Computed values

HISS predicts that In3AlP3As in Cm has a theoretical bandgap of 2.0 eV. HSE06 hybrid DFT gives CaRhP in P63/mmc (in the CaAuP lattice) a D(E) averaged from about 0.2 eV below to about 0.2 eV above E_F of 0.485 states/eV per atom and a highest spin magnetic moment among all atomic sites of 0.000 Bohr magnetons. AM05 predicts that MgHgZnSe3 in P3m1 (-3% biaxial strain in the (11-20) plane, other dimensions held) has an energy relative to the unstrained structure of 18.28 meV/atom and a mean in-plane normal stress in the tension-positive convention of -3.880 GPa. HSE06 hybrid DFT gives LiTi2IO6 in R3 a cell volume per atom of 11 A^3/atom.